Compound  Symmetry  System  Functional  Remark  Result
SiF3CH3 on Si/Ti-terminated Ti5Si3(0001)  -  -  rev-vdW-DF2  the program warned about an electronic state  nearest-neighbour Si_ads–Ti_surf distance 2.66 angstrom; nearest-neighbour F_ads–Ti_surf distance 2.04 angstrom; intramolecular C–H bond length of the adsorbed species 1.10 angstrom; intramolecular C–Si bond length of the adsorbed species 1.87 angstrom; length of the longest Si-F bond within the adsorbed species 1.83 angstrom
bare Al(111) substrate  -  ordered monolayer of the amine C8H19N (R-NH2 → RNH2*, R = octyl), 4.84 molecules per nm², 1 per cell  rev-vdW-DF2  this kind of calculation missed its lab check; such changes were mostly too negative; a thicker slab binds a little more weakly; its size may be too small, as electrons can leak through the layer  coating-induced work function change -2.65 eV
N3Nb4  I4/mmm  Cd diffusion by exchange with a vacancy, on Nb's site, paired with a vacancy of Nb, rich limits set by the pure elements or spontaneous vacancies, ignoring other compounds  optB86b-vdW on r²SCAN geometries  the same calculation in r2SCAN missed its lab check; diffusion in real samples may be far faster  Nb-rich activation energy for diffusion via equilibrium vacancies 5.25 eV; N-rich activation energy for diffusion via equilibrium vacancies 3.24 eV
α-cristobalite SiO2(101) with 4.9 single silanols per nm²  -  reaction O-As(NMe2)2* + H2O → O-As(NMe2)(OH)* + HNMe2 (co-reactant's ligand exchange; following O-H* + As(NMe2)3 → O-As(NMe2)2* + HNMe2; the grafted As is bonded to one O of the surface), 1.63 nm² cell  rev-vdW-DF2//r²SCAN+rVV10  not checked against measurements  reactant adsorption energy (negative if bound) -0.74 eV; reaction energy with reactants and products at infinite separation 0.13 eV; overall reaction energy at the most favourable site found (isolated reactants → isolated products) -0.20 eV; ΔE_rxn from separated reactants to products still adsorbed on the surface 0.22 eV
NH3-aided Si-O hydrolysis step of Si(OH)2-O within the SiO2-model ring Si(OH)2O(SiH2O)4, in water  -  3 further explicit waters, etchant at 1 mol/L, associative path  r²SCAN-D4/SMD//B3LYP-D4  this method missed its lab check; the change with temperature is unreliable  per-bond log10 TST rate (rate in s⁻¹) for 1 M etchant at T = 80 °C 3.8
orthorhombic N5Ta3  -  Ta-site Au, on the 8f site with 6 N neighbours at a mean 2.09 Å  DD-RSH-CAM  -  nearest-neighbour distance dNN of Au (neighbour: N), charge 0 2.06 angstrom; Δr(Au) from the lattice site, q = 0 0.11 angstrom; nearest-neighbour distance dNN of Au (neighbour: N), charge -2 1.99 angstrom; Δr(Au) from the lattice site, q = -2 0.61 angstrom; nearest-neighbour distance dNN of Au (neighbour: N), charge -4 2.00 angstrom; Δr(Au) from the lattice site, q = -4 1.21 angstrom
antipolar orthorhombic (Pbca) Hf0.5Zr0.5O2 with Ca on 6.25% of the cation sites and compensating vacancies on 3.12% of the O sites  -  clamped to the polar phase's (111) plane at -2% biaxial strain, in its own lowest orientation, one quasi-random Hf15Zr15Ca2O62 cell  DFT (r2SCAN)  not checked against measurements  shortest pseudocubic lattice parameter 5.010 angstrom; intermediate pseudo-cubic cell parameter 5.097 angstrom; largest of the three pseudocubic cell lengths 5.234 angstrom
OH-terminated anatase TiO2(001) (4.7 terminal OH nm⁻²)  -  surface Ti atom (bonded to 5 O, and to O of the adsorbate; 1.5 Å below the adsorbate-free surface's top heavy atom) beside intact adsorbed EtCOOH, coverage 0.78 per nm²  HSE06 ΔSCF on r²SCAN+rVV10 geometries  the real surface's full reconstruction is left out; its calibration, in a metal, may not carry over; less sure for a transition metal in a compound  Ti 2p3/2 binding energy (referenced to the vacuum level of the adsorbate-free surface, calibrated to one measured line) 464.04 eV